Simulation summary

LaLu3N2Se2F2 in Cm, No. 8, +0.5% (010) biaxial strain by DFT-PBEsol => static dielectric constant 15.4
Li2CdSnTe3Se in Cm by DFT-PBEsol => bulk modulus 29 GPa
MoN in P6_3/mmc, No. 194, +1.5% [0001] uniaxial strain by DFT (r2SCAN) => mean transverse strain -0.353 %
Lu2O2Te in P-3m1, No. 164 by MACE-MPA-0 (machine-learned potential) => lowest optical phonon at the zone centre (negative if imaginary) 85.54 cm⁻¹